SrAl2SiO3N2 (P212121) was studied in r2SCAN, where its position of the strongest Raman peak equals 261 cm-1, its percent area of the most intense Raman band equals 20, its Raman scattering efficiency S of the strongest mode equals 18 ×10⁻⁹ per cm per sr, its Raman scattering efficiency integrated over the whole spectrum equals 89 ×10⁻⁹ per cm per sr and its average electronic dielectric constant equals 3.28.

palmierite-type barium phosphate was studied in r2SCAN, where its position of the strongest Raman peak equals 927 cm-1, its percent area of the most intense Raman band equals 38, its Raman scattering efficiency S of the strongest mode equals 56 ×10⁻⁹ per cm per sr, its Raman scattering efficiency integrated over the whole spectrum equals 150 ×10⁻⁹ per cm per sr and its average electronic dielectric constant equals 3.11.